| Crystal | System | Method | Remark | Result |
|---|---|---|---|---|
| outward F diffusion at CoSi2(110) (Co/Si termination) | F areal density 1.2 nm⁻², from the energetically preferred site 2.15–4.3 Å below the surface to that in the top 2.15 Å | r2SCAN+rVV10 on rescaled rev-vdW-DF2 geometries | not checked against measurements; not the effective barrier, as the route passes a lower minimum that would trap the atom | energy of the saddle point relative to the starting site (without zero-point energy) 0.73 eV |
| a-InGaZnO (In:Ga:Zn = 1:3:6) | O atom (bonded to 1 Ga and 2 Zn at 1.77 to 1.93 Å), defect-free quenched configuration #6 | HSE06 on r2SCAN geometries | such values missed their lab check; a learned potential made the glass | quadrupole coupling C_Q of ¹⁷O 4.74 MHz |
| amorphous In-Zn oxide (In:Zn = 1:5) | O atom (bonded to 4 Zn at 1.94 to 2.05 Å), defect-free, quenched sample 4 | r2SCAN | such values missed their lab check; a learned potential made the glass | quadrupole coupling C_Q of ¹⁷O 4.31 MHz; field-gradient asymmetry η 0.24 |
| a-InGaZnO (In:Ga:Zn = 3:2:1) | O atom (bonded to 2 In and 2 Zn; 3.75 Å from the defect) at interstitial H (charge -1; as H on metal; nearest metals Ga at 1.6 Å, Zn at 1.8 Å, Ga at 2.9 Å, Ga at 3.2 Å and In at 3.4 Å) | HSE06 on r2SCAN geometries | such values missed their lab check; a learned potential made the glass; usually not the lowest form at this charge | quadrupole coupling C_Q of ¹⁷O -2.36 MHz |